freestanding (110)-oriented tetragonal HfO$_2$ (P42/nmc) thin film with a thickness of 6 cation layers, Miller indices referred to a 3.6 × 3.6 × 5.2 Å cell, 1 HF adsorbed per 26 Å² surface cell on each side
functional: PBEsol on r²SCAN+rVV10 geometries
remark: not checked against measurements; it may have no barrier to the lower form; the bare film was held to its symmetry; only metastable
average adsorption energy E$_{ads}$ per HF molecule, referenced to the clean slab (negative if favourable): -2.305 eV

a free-standing (110) film of 8 cation layers cut from cubic (Fm-3m) ZrO2, with 2 H2O taken up on each face per 36 Å² cell
functional: PBEsol on r²SCAN+rVV10 geometries
remark: the same calculation in r2SCAN+rVV10 missed its lab check; the film left that phase as it relaxed, and what it became depends on the search; rough, as the bare film leaves this phase
average adsorption energy E$_{ads}$ per H$_2$O molecule, referenced to the clean slab (negative if favourable): -1.637 eV

a free-standing (001) film of 6 cation layers cut from polar orthorhombic (Pca21) Hf0.5Zr0.5O2, polar axis c, Hf and Zr in alternate planes, with 2 NH3 taken up on each face per 26 Å² cell, faces named by its polarization as cut
functional: one-shot HSE06 on r²SCAN+rVV10 orbitals and geometries
remark: not checked against measurements; the film left that phase as it relaxed, and what it became depends on the search; rough, as the bare film leaves this phase
average adsorption energy E$_{ads}$ per NH$_3$ molecule, referenced to the clean slab (negative if favourable): -0.632 eV